Computed values

Formula  Symmetry  Case  Theory  Work function [eV]
orthorhombic titanium platinum silicide (TiPtSi)  Pnma  (2 1 0) surface  DFT-r2SCAN  4.63
tetragonal DyZrSn intermetallic  P4/nmm  (0 0 1) surface  DFT-r2SCAN  3.06
tetragonal CsSn2Bi2 intermetallic  I4/mmm  (1 0 3) surface  r2SCAN+rVV10  3.48
tetragonal tantalum niobium germanide (TaNb4Ge3)  I4/mcm  (1 0 1) surface  DFT-r2SCAN  4.07